First-principles data

## CsCl-type AuY
DFT (PBEsol) results
D_calc: 10.63 g/cc
avg. NN distance r_NN: 3.072 Å
cell length a: 3.547 Å
mean bond length between the Y site and its 8 nearest neighbours: 3.072 Å
experimental value: a = 3.559 Å (CsCl type, 298 K)

## La2RhCuSb4 in P-4m2
DFT (PBEsol) results
D_calc: 7.939 g/cc
avg. NN distance r_NN: 2.916 Å
cell length a: 4.431 Å
lattice parameter c: 9.923 Å
mean bond length between the Rh site and its 4 nearest neighbours: 2.623 Å

## InGa₃N₂As₂ in #38
DFT-LDA results
D_calc: 6.093 g/cc
avg. NN distance r_NN: 2.132 Å
cell length a: 3.698 Å
b lattice parameter: 7.071 Å
lattice parameter c: 10.46 Å
mean bond length between the N site and its 4 nearest neighbours: 2.079 Å

## ordered Ge₀.₇₅Si₀.₂₅O₂ in #44
DFT (PBE) results
D_calc: 5.556 g/cc
avg. NN distance r_NN: 1.847 Å
cell length a: 6.256 Å
b lattice parameter: 6.262 Å
lattice parameter c: 11.41 Å

## RuS2 in Pnnm
DFT (PBEsol) results
D_calc: 6.102 g/cc
avg. NN distance r_NN: 2.266 Å
cell length a: 4.508 Å
b lattice parameter: 5.601 Å
lattice parameter c: 3.561 Å
mean bond length between the Ru site and its 6 nearest neighbours: 2.328 Å
experimental value: RuS2 (laurite, Pa-3): density = 6.248 g/cm³ (X-ray density)

## ordered Al₀.₅Ga₀.₅N in #156
DFT (PBE) results
D_calc: 4.623 g/cc
avg. NN distance r_NN: 1.922 Å
cell length a: 3.172 Å
lattice parameter c: 5.143 Å
mean bond length between the Al site and its 4 nearest neighbours: 1.917 Å

## GeSb₂S₄ in #119
rev-vdW-DF2 results
D_calc: 4.562 g/cc
avg. NN distance r_NN: 2.706 Å
cell length a: 5.472 Å
lattice parameter c: 10.80 Å
minimum Ge–neighbor distance d_min: 2.674 Å

## ordered HfS₀.₅Se₁.₅ in #164, ordering with P3̄m1 symmetry, 12% of pairs unlike
PBE+D3(BJ) results
D_calc: 7.369 g/cc
avg. NN distance r_NN: 2.626 Å
cell length a: 3.688 Å
lattice parameter c: 23.95 Å

## chromium vanadate (CrVO₄) in #74
DFT (PBE) results
D_calc: 4.078 g/cc
avg. NN distance r_NN: 1.773 Å
cell length a: 5.774 Å
b lattice parameter: 6.089 Å
lattice parameter c: 7.734 Å
minimum Cr–neighbor distance d_min: 1.973 Å

## GaBNP in Cm
DFT (PBEsol) results
D_calc: 4.339 g/cc
avg. NN distance r_NN: 1.793 Å
cell length a: 12.38 Å
b lattice parameter: 3.095 Å
lattice parameter c: 5.085 Å
interaxial angle β in the conventional cell: 99.56 deg

## lutetium oxide (Lu₂O₃) in #115
DFT (PBEsol) results
D_calc: 9.156 g/cc
avg. NN distance r_NN: 2.206 Å
cell length a: 3.669 Å
lattice parameter c: 5.361 Å
mean bond length between the Lu site and its 6 nearest neighbours: 2.238 Å
experimental value: Lu2O3 (Ia-3): density = 9.41 g/cm³

## Ba3Bi2O6 in I4/mmm
DFT (PBEsol) results
D_calc: 7.375 g/cc
avg. NN distance r_NN: 2.306 Å
cell length a: 4.550 Å
mean bond length between the Bi site and its 5 nearest neighbours: 2.240 Å

## HgSb₃ in #221
DFT-LDA results
D_calc: 9.254 g/cc
avg. NN distance r_NN: 3.299 Å
cell length a: 4.665 Å
mean bond length between the Sb site and its 12 nearest neighbours: 3.299 Å

## Si₇C in #215, [001] axis strained uniaxially by +2%
DFT (PBE) results
D_calc: 2.439 g/cc
avg. NN distance r_NN: 2.149 Å
shortest Si nearest-neighbour distance: 2.031 Å
longest Si–neighbour distance in the first coordination sphere: 2.348 Å
strain averaged over the two transverse directions: -0.529 %

## SiNbO₄ in #166
DFT (PBE) results
D_calc: 5.475 g/cc
avg. NN distance r_NN: 1.934 Å
cell length a: 3.549 Å
lattice parameter c: 15.43 Å
mean bond length between the Si site and its 8 nearest neighbours: 2.044 Å

## Y₆GaAlN₈ in #156
DFT (PBEsol) results
D_calc: 5.002 g/cc
avg. NN distance r_NN: 2.045 Å
cell length a: 7.549 Å
lattice parameter c: 4.993 Å
mean bond length between the Y site and its 4 nearest neighbours: 2.279 Å

## CdZn2Se3 in P63mc
DFT (PBEsol) results
D_calc: 5.491 g/cc
avg. NN distance r_NN: 2.470 Å
cell length a: 4.070 Å
lattice parameter c: 20.24 Å
mean bond length between the Se site and its 4 nearest neighbours: 2.508 Å

## CdHgZnSe₃ in #156
r2SCAN meta-GGA results
D_calc: 6.302 g/cc
avg. NN distance r_NN: 2.559 Å
cell length a: 4.229 Å
lattice parameter c: 20.94 Å
mean bond length between the Se site and its 4 nearest neighbours: 2.602 Å

## strontium orthoplumbate (Sr₂PbO₄) in #139, at 4 gigapascals
DFT (PBE) results
remark: doubtful
D_calc: 6.585 g/cc

## VWS₄ in #164
PBE+D3(BJ) results
D_calc: 5.936 g/cc
avg. NN distance r_NN: 2.373 Å
cell length a: 3.146 Å
lattice parameter c: 23.69 Å
mean bond length between the V site and its 6 nearest neighbours: 2.342 Å

## cesium platinum iodide (Cs₂PtI₆) in #225, biaxial ε_∥ = -2.4%, (001) plane
r2SCAN meta-GGA results
D_calc: 5.386 g/cc
avg. NN distance r_NN: 2.987 Å
shortest Cs nearest-neighbour distance: 4.000 Å
longest Cs–neighbour distance in the first coordination sphere: 4.089 Å
ε_zz (z normal to the (001) plane): 2.220 %

## ordered In₀.₂₅Ga₀.₇₅As in #6
DFT (PBEsol) results
D_calc: 5.341 g/cc
avg. NN distance r_NN: 2.480 Å

## CaHgAsI in #25
DFT (PBEsol) results
D_calc: 4.768 g/cc
avg. NN distance r_NN: 2.738 Å
cell length a: 4.679 Å
b lattice parameter: 5.117 Å
lattice parameter c: 6.437 Å
mean bond length between the Hg site and its 2 nearest neighbours: 2.528 Å

## Ge2Al2Se5 in P-3m1
rev-vdW-DF2 results
D_calc: 4.988 g/cc
avg. NN distance r_NN: 2.648 Å
cell length a: 3.801 Å
lattice parameter c: 15.81 Å
average distance from the Se site to its first coordination shell: 2.706 Å

## Ru2MoNi in P2/m
DFT (PBEsol) results
D_calc: 11.12 g/cc
avg. NN distance r_NN: 2.528 Å
cell length a: 2.613 Å
b lattice parameter: 4.300 Å
lattice parameter c: 4.765 Å
interaxial angle β in the conventional cell: 95.31 deg

## SrTl in #221, biaxial ε_∥ = +2.4%, (001) plane
DFT (PBEsol) results
D_calc: 7.221 g/cc
avg. NN distance r_NN: 3.521 Å
shortest Tl nearest-neighbour distance: 3.521 Å
longest Tl–neighbour distance in the first coordination sphere: 3.521 Å
ε_zz (z normal to the (001) plane): -1.720 %

## YLuSi₂O₇ in #15
r2SCAN meta-GGA results
D_calc: 5.085 g/cc
avg. NN distance r_NN: 1.737 Å
cell length a: 10.47 Å
b lattice parameter: 8.922 Å
lattice parameter c: 6.827 Å
interaxial angle β in the conventional cell: 117.7 deg

## SMoO₆ in #90
DFT (PBEsol) results
D_calc: 3.470 g/cc
avg. NN distance r_NN: 1.688 Å
cell length a: 4.747 Å
lattice parameter c: 9.517 Å
mean bond length between the S site and its 5 nearest neighbours: 1.709 Å

## rock salt magnesium selenide, [110] axis strained uniaxially by +1.5%
DFT (PBE) results
D_calc: 4.070 g/cc
avg. NN distance r_NN: 2.744 Å
shortest Se nearest-neighbour distance: 2.744 Å
longest Se–neighbour distance in the first coordination sphere: 2.771 Å
strain averaged over the two transverse directions: -0.325 %
experimental value: unstrained MgSe (rock salt, Fm-3m): density = 4.21 g/cm³

## cesium (Cs) in #225
r2SCAN meta-GGA results
D_calc: 1.797 g/cc
avg. NN distance r_NN: 5.579 Å
experimental value: Cs (Im-3m): density = 1.87 g/cm³ (given as relative density)

## MgCd₅S₆ in #156
DFT (PBEsol) results
D_calc: 4.410 g/cc
avg. NN distance r_NN: 2.504 Å
cell length a: 4.113 Å
lattice parameter c: 20.02 Å
mean bond length between the S site and its 4 nearest neighbours: 2.514 Å

## LiNbO3-type TiFeO₃
DFT-LDA results
remark: not the ground state
D_calc: 5.140 g/cc
avg. NN distance r_NN: 1.908 Å
cell length a: 4.981 Å
lattice parameter c: 13.69 Å
mean bond length between the Fe site and its 6 nearest neighbours: 2.042 Å
experimental value: density = 4.9 g/cm³ (wangdaodeite (LiNbO3 type)), a = 5.124, c = 13.733 Å (LiNbO3-type, natural grains in shocked meteorite, electron diffraction)